- oxidation of the Si-Si bond in the SiH(OSiH3)(SiH3)-SiH3 cluster (a model for the native oxide of silicon) by H2O2 in the presence of HF in aqueous medium, 3 further explicit waters, etchant at 1 mol/L, its parts already together, an alternative to the lowest path found, one-step oxidation: ωB97M-V/SMD//B3LYP-D4 (remark: this method missed its lab check) ΔG‡(25 °C, largest rise from reactants or any earlier minimum) 108.1 kJ mol⁻¹